DFT results

- orthorhombic FeCoSi in Pnma, no. 62, (0 1 0) facet, film thickness 3.7 Å: HISS (remark: doubtful) work function φ 4.35 eV
- V4AuC2S in P-6m2, (11-20) surface, 7.5 Å film: HISS density of states N(E) averaged over approximately E_F ± 0.2 eV 0.308 states/eV per atom
- LiBeN in P21/c: r²SCAN+D3(BJ)-ATM calculated E_g (direct) 3.466 eV
- La2Pt4Al3Si in P-4m2: r2SCAN meta-GGA a-axis length 4.332 Å, lattice parameter c 10.21 Å
- tau-boride Co₂₀Al₃B₆, Br dopant on a B site, substituted fraction x = 1/6: r2SCAN meta-GGA density of states N(E) averaged over approximately E_F ± 0.4 eV 0.812 states/eV per atom, spin polarisation near the Fermi level -54.47 %, maximum local spin moment 1.630 μB
- orthorhombic Ga₇AlP₆As₂ in Cmm2, no. 35, Sn dopant on an As site, substituted fraction x = 1/4: r²SCAN+rVV10 energy of substitution 1.90 eV
- hexagonal RuNi₂Cu in P-6m2, no. 187, (11-20) facet, film thickness 3.8 Å: PBEsol+SOC surface formation energy 2.65 J m⁻²
- orthorhombic Ni₆Co₅Al in Immm, no. 71: DFT (PBEsol) ΔE_f -0.11 eV/atom
- CaRu2C2 in I4/mmm, (100) surface, 3.8 Å film: DFT (PBEsol) density of states N(E) averaged over approximately E_F ± 0.2 eV 0.468 states/eV per atom
- GdTiO3 in Pnma, (001) surface, 5.3 Å film: r2SCAN meta-GGA (remark: doubtful: it includes the strain energy of another functional's geometry) surface formation energy 1.43 J m⁻²
- orthorhombic ZrNAt in Pmmn, no. 59: HSE06+D3 a-axis length 3.772 Å, cell parameter along the b axis 4.096 Å, lattice parameter c 9.917 Å, mass per unit volume 6.833 g/cm³, mean NN distance 2.442 Å, mean bond length at the At site for 2-fold coordination 3.045 Å
- hexagonal Sr₃CoC₃N₃ in P6₃/m, no. 176, (0001) facet, film thickness 8.0 Å: r2SCAN meta-GGA CBM depth below vacuum 1.67 eV
- tetragonal LiInMn₄Rh₆ in I4/mmm, no. 139: DFT (PBEsol) mean atomic volume 13.7 Å³/atom
- orthorhombic Sr₂IrGe in Amm2, no. 38, (1 1 0) facet, film thickness 9.5 Å: vdW-DF2 calculated band gap 0.00 eV
- Mg2Cd2ZnS3Se2 in Cm: DFT (PBEsol) mean atomic volume 23.9 Å³/atom
- orthorhombic ZrNb₂P in Cmcm, no. 63, neutral antisite Zr on the Nb sublattice, periodic cell with 24 atoms: r²SCAN+SOC density of states N(E) averaged over approximately E_F ± 0.4 eV 0.527 states/eV per atom
- Ba2SrMnS4O2 in I4/mmm: HSE06 hybrid DFT calculated band gap 0.00 eV
- cubic CeO₂, C dopant on an O site, C doping level: 6.25%: HSEsol calculated E_LUMO − E_HOMO 0.963 eV, net spin magnetization integrated over the cell 2 μB, maximum local spin moment 0.765 μB
- Fr6H2Br3F in Cm: r2SCAN meta-GGA calculated band gap 2.93 eV
- Sc5RuAu4 in P4/mmm, Lu substituting for Sc (site 1 of 3), 20% Lu: r2SCAN meta-GGA a-axis length 3.360 Å, lattice parameter c 16.95 Å, mean distance between the dopant and its 8 nearest neighbours 3.021 Å, ΔV/V (per-atom volumes) 2.154 %
- PtSnNb₂S₈, neutral S-site vacancy (site 1 of 8) in a sheet, 36-atom simulation cell, with respect to the elemental phases: HSE06 hybrid DFT (remark: doubtful: it includes the strain energy of another functional's geometry) energy of formation 1.17 eV
- tetragonal CoNi₅ in P4/mmm, no. 123, (1 0 1) facet, film thickness 7.1 Å: CHGNet 0.3.0 (machine-learned potential) surface formation energy 1.98 J m⁻²
- Au4Cu5Zn, (100) film, about 13 Å thick (on the ordered crystal's own axes): HSE06 hybrid DFT work function φ 4.60 eV
- Cu3N in Pm-3m, Ir substituting for Cu, 1 in 24: DFT (PBEsol) (remark: doubtful) energy of substitution 1.74 eV